First-principles data

- amorphous InGaZnO_x (In/Ga/Zn molar ratio 1/4/1), Ga atom (neighbours O at 1.83, 1.88 and 1.88 Å; H at 1.58 Å; nearest metal Zn at 2.99 Å; 1.58 Å from the defect) at interstitial H (charge -1; as H on metal; nearest metals Ga at 1.6 Å, Ga at 2.1 Å, In at 3.1 Å, Ga at 3.3 Å and Ga at 3.4 Å): r2SCAN (remark: such values missed their lab check; a learned potential made the glass; usually not the lowest form at this charge; includes a lasting rearrangement of the glass) C_Q(⁷¹Ga) 20.8 MHz, EFG tensor asymmetry 0.21
- zinc selenide, fluorine interstitial, in the most stable geometry along its diffusion pathway: HSE06 (remark: not checked against measurements) isotropic elastic dipole in charge state -1 with the Fermi level at the VBM (positive for lattice expansion) 2.1 eV
- the reaction CH3CH(CH3)NH* → CH3CH(CH3)N* + H* on Al-terminated NiAl(100): optB88-vdW//rev-vdW-DF2 (remark: the same calculation in rev-vdW-DF2 missed its lab check) reaction barrier measured from the adsorbed reactant 1.17 eV
- clean InAs(001) β2(2×4), reaction AsH2C(CH3)3(g) → AsHC(CH3)3* + H* (dissociative adsorption; AsHC(CH3)3 goes to the In atom and H to the As atom) at a threefold atom at the trench's edge and the dimer atom that it bears (bare In and bare As), lateral cell area of 2.96 nm²: r2SCAN+rVV10 (remark: not checked against measurements) adsorption energy before reaction, E(adsorbed) − E(separated) -1.02 eV, product energy referenced to the separated reactants -0.92 eV
- amorphous SiO₂ surface carrying 4.1 × 10¹⁴ OH/cm², band of the bend of CH bonded to two C and Hf (mixed with the C-C stretch of CH bonded to two C and Hf; antisymmetric deformation of CH3 bonded to N; the highest in wavenumber of 6 such; 3 modes per cell) at the reacting site before the step O-H* + (O)2Hf(C5H5)(NMe2)* → (O)3Hf(C5H5)* + HNMe2 (earlier: HfCp(NMe2)3 binds at O-H and loses NMe2 as HNMe2, then the grafted group loses NMe2 as HNMe2 to another O-H), A_cell = 1.5 nm²: PBEsol (remark: not checked against measurements; one small patch, and a learned potential made the glass) I_IR per cell (E ⊥ surface) 2.4 km/mol
- antipolar orthorhombic Pbca HfO₂ with cation fractions of 3.12% strontium and 3.12% molybdenum, zero pressure, one Hf₃₀SrMoO₆₄ SQS: r2SCAN+rVV10 (remark: not checked against measurements) pseudocubic lattice parameter, shortest axis 5.004 angstrom, intermediate pseudocubic lattice parameter 5.062 angstrom, long-axis lattice parameter of the pseudocubic cell 5.227 angstrom
- near-interface N vacancy complexed with 2 H atoms for Si₃N₄ on the polar faces of GaN, GaN(0001)/a-Si₃N₄, Ga face, interface 1, distance 1.5 Å into a-Si₃N₄: r2SCAN (remark: one site in one model; the defect moves or rebonds away from this site; not checked against measurements) binding energy (positive if bound) relative to 2 separate atoms of interstitial H 1.8 Å into the amorphous Si3N4 (Fermi level at mid-gap of GaN) -2.09 eV, binding energy (positive if bound) relative to 2 separate atoms of interstitial H 1.8 Å into the amorphous Si3N4 (Fermi level at the CBM of GaN) -0.73 eV
- transition state for the gas-phase ligand-exchange reaction RhF₆ + Zn(C₂H₅)₂ → Rh(C₂H₅)F₅ + Zn(C₂H₅)F, quartet path, step 1 of 2: ωB97X-D3(BJ) magnitude of ν_imag 71 cm-1, F–Zn bond length for the shorter additional bond between the two reactants 2.00 angstrom, F–Zn Mayer bond order (shorter extra bond linking the reactants) 0.33, fluorine–zinc interatomic distance (longer additional reactant–reactant bond) 2.08 angstrom, Mayer BO (F-Zn, longer additional reactant–reactant bond) 0.26, overall charge on the first reactant's atoms by Hirshfeld (stockholder) partitioning -0.86 e